First-principles data

In2UBr6 (space group P21/c) by r²SCAN+U -> site-projected magnetic moment of U 1.97 μ_B
Ti4Fe3Co2 (space group P-3m1) by r2SCAN -> site-projected magnetic moment of Co 1.48 μ_B
Na3CaPu2S6 (space group C2/m) by r2SCAN -> site-projected magnetic moment of Pu 4.39 μ_B
MgFeCrO4 (space group P4122) by r²SCAN+U -> site-projected magnetic moment of Fe 4.01 μ_B, site-projected magnetic moment of Cr -2.45 μ_B
FeV2Te4 (space group C2/m) by r2SCAN -> site-projected magnetic moment of Fe 3.31 μ_B, site-projected magnetic moment of V 2.15 μ_B
KMnCl3·2H2O (space group P-1) by r²SCAN+U -> site-projected magnetic moment of Mn 4.27 μ_B
Rb2NpPuSe4 (space group P2/m) by r²SCAN+rVV10 -> site-projected magnetic moment of Np 3.73 μ_B, site-projected magnetic moment of Pu 4.87 μ_B
NiPt2Zn (space group I4/mmm) by r2SCAN -> site-projected magnetic moment of Ni 1.04 μ_B, site-projected magnetic moment of Pt 0.20 μ_B